InSe, sheet, biaxial strain ε_∥ = +1%; vdW-DF-cx; strain energy E_s: 1.373 meV atom⁻¹; mean normal membrane stress (tension positive): 0.659 N/m